Simulation summary

At the PET-OMat-S (machine-learned potential) level, Mn$_3$Ni (I4/mmm) shows a V/N of 11.4 Å³/atom.